DFT results

Formula, Space group, System, Method, Remark, Result
Hf₂SnSb₃ (hafnium tin antimonide), P-4m2, "V_Sn⁰ defect, supercell size: 24 atoms", HSE06, -, density of states N(E) averaged over approximately EF ± 0.4 eV 0.293 states/eV per atom
LuPtAs (lutetium platinum arsenide), P6₃/mmc, "Si_As defect, dopant: Si, 8.33%", PBEsol, -, density of states N(E) averaged over approximately EF ± 0.4 eV 0.329 states/eV per atom
Mo₅Si₃ (pentamolybdenum trisilicide), C2/c, "Au_Mo defect (6-fold site), 1/20 substitution", MS-PBEl, -, density of states N(E) averaged over approximately EF ± 0.4 eV 0.644 states/eV per atom
intermetallic Ti₄Ru₃Cu, Fmmm, -, r²SCAN, -, density of states N(E) averaged over approximately EF ± 0.4 eV 0.574 states/eV per atom
FeTeSe, P2/m, -, LDA, -, density of states N(E) averaged over approximately EF ± 0.4 eV 0.491 states/eV per atom
intermetallic RuCu₈Al₃, P3m1, -, rev-vdW-DF2, -, density of states N(E) averaged over approximately EF ± 0.4 eV 0.366 states/eV per atom
AgBiF₅ (silver bismuth fluoride), C2/c, "Cu_Ag defect, 1/4 substitution", WC, -, density of states N(E) averaged over approximately EF ± 0.4 eV 0.257 states/eV per atom; total magnetization of the cell 0.079 Bohr magnetons; largest local magnetic moment (spin contribution) 0.016 Bohr magnetons
Ti₂Ir₂Co₂ZnGa, P-4m2, "W_Ti defect (site 2 of 2), 1/8 substitution", r2SCAN+rVV10, -, density of states N(E) averaged over approximately EF ± 0.4 eV 0.341 states/eV per atom; spin polarization P close to the Fermi level 63.01 %; total magnetization of the cell 6.365 Bohr magnetons; largest local magnetic moment (spin contribution) 1.252 Bohr magnetons
intermetallic Mg₂TaPt₃, P4/mmm, "Zn_Mg defect, 1/8 substitution", PBEsol, -, density of states N(E) averaged over approximately EF ± 0.4 eV 0.415 states/eV per atom
intermetallic Co₄NiCu₂, R3m, -, r²SCAN, -, density of states N(E) averaged over approximately EF ± 0.4 eV 0.774 states/eV per atom; spin polarization P close to the Fermi level -65.12 %; largest local magnetic moment (spin contribution) 1.956 Bohr magnetons
intermetallic CaPdNi₂, R-3m, -, HSE12, -, density of states N(E) averaged over approximately EF ± 0.4 eV 0.244 states/eV per atom; spin polarization P close to the Fermi level -9.26 %; largest local magnetic moment (spin contribution) 0.911 Bohr magnetons
Sc2Te, I4/mmm, -, r²SCAN, -, density of states N(E) averaged over approximately EF ± 0.4 eV 0.854 states/eV per atom
Mg₄Rh₇As₆ (magnesium rhodium arsenide), Im-3m, -, HISS, -, density of states N(E) averaged over approximately EF ± 0.4 eV 0.237 states/eV per atom
Ge6Si5C3, Cm, "neutral Ge vacancy (site 6 of 6), 28-atom cell", HSE06, -, density of states N(E) averaged over approximately EF ± 0.4 eV 0.055 states/eV per atom
VCr3, Cmcm, "neutral Cr vacancy (next to 4 Cr and 4 V), 32-atom cell", r2SCAN+rVV10, -, density of states N(E) averaged over approximately EF ± 0.4 eV 0.694 states/eV per atom
Sc4TaS2, Cmcm, -, HSE06, -, density of states N(E) averaged over approximately EF ± 0.4 eV 0.493 states/eV per atom
Ti₃MoSi₄ (titanium molybdenum silicide), Cmc2₁, -, HSE06, -, density of states N(E) averaged over approximately EF ± 0.4 eV 0.446 states/eV per atom
intermetallic CaNb₂IrPt, Fmm2, -, PBEsol, -, density of states N(E) averaged over approximately EF ± 0.4 eV 0.735 states/eV per atom; shear modulus (VRH average) 50.13 GPa; E_VRH 135.1 GPa; ν_VRH 0.347; longitudinal wave speed cL in a polycrystal 4.651 km s⁻¹; shear sound speed (polycrystalline) 2.249 km s⁻¹
Au (gold), -, "Ca_Au defect, dopant: Ca, 1.85%", optB88-vdW, -, density of states N(E) averaged over approximately EF ± 0.4 eV 0.288 states/eV per atom
famatinite Cu3SbS4, I-42m, "Ru substituting for Sb, 1 in 4", r2SCAN+D3(BJ), -, density of states N(E) averaged over approximately EF ± 0.4 eV 0.278 states/eV per atom
Zr₄AuN₃ (zirconium gold nitride), P6₃/mmc, "V_Zr⁰ defect (6-fold site), supercell size: 48 atoms", HSE06, -, density of states N(E) averaged over approximately EF ± 0.4 eV 0.327 states/eV per atom
intermetallic Pt₂Zn₃Sn₂, P6₃/mmc, "Pt_Zn⁰ defect (9-fold site), supercell size: 42 atoms", PBEsol, -, density of states N(E) averaged over approximately EF ± 0.4 eV 0.285 states/eV per atom
HfTi3Ni3Si5, Pm, "neutral Ti vacancy (next to 4 Ni, 6 Si and 2 Ti), 24-atom cell", HISS, -, density of states N(E) averaged over approximately EF ± 0.4 eV 0.397 states/eV per atom
IrCoSi (iridium cobalt silicide), P4/nmm, -, rVV10, -, density of states N(E) averaged over approximately EF ± 0.4 eV 1.112 states/eV per atom
LaCoC (lanthanum cobalt carbide), P4₂/mmc, "Gd_La defect, 1/8 substitution", HSE06, "doubtful: the cells may be in different spin or electronic states, so their differences needn't come from the stated change", density of states N(E) averaged over approximately EF ± 0.4 eV 0.259 states/eV per atom; total magnetization of the cell 18.77 Bohr magnetons
HfZr₄TiN₆ (hafnium zirconium titanium nitride), P4mm, "C_N defect (site 6 of 6), 1/24 substitution", HSE12s, -, density of states N(E) averaged over approximately EF ± 0.4 eV 0.293 states/eV per atom
Ba₃Ga₂Si₂ (barium gallium silicide), C2/m, "Ge_Si defect, 1/10 substitution", HSE06, -, density of states N(E) averaged over approximately EF ± 0.4 eV 0.313 states/eV per atom
intermetallic Ta₃NbW₂Ru₂, Pmm2, -, HSEsol, "doubtful: the average over energy may be far from the value at the Fermi level itself, and can even change the other way", density of states N(E) averaged over approximately EF ± 0.4 eV 0.305 states/eV per atom
Zr₂TiNbN₄ (zirconium titanium niobium nitride), P4mm, "V_N⁰ defect (next to 1 Ti and 5 Zr), supercell size: 32 atoms", r²SCAN, -, density of states N(E) averaged over approximately EF ± 0.4 eV 0.396 states/eV per atom
intermetallic LaTa₂Ir₂, I4/mmm, "Au_Ir defect, 1/10 substitution", optB88-vdW, -, density of states N(E) averaged over approximately EF ± 0.4 eV 0.687 states/eV per atom
intermetallic YCu₃Ga₂, P6₃/mmc, "V_Cu⁰ defect (7-fold site), supercell size: 36 atoms", r2SCAN+SOC, -, density of states N(E) averaged over approximately EF ± 0.4 eV 0.421 states/eV per atom
Pt2NiCuAl6, P3m1, -, r2SCAN+SOC, -, density of states N(E) averaged over approximately EF ± 0.4 eV 0.196 states/eV per atom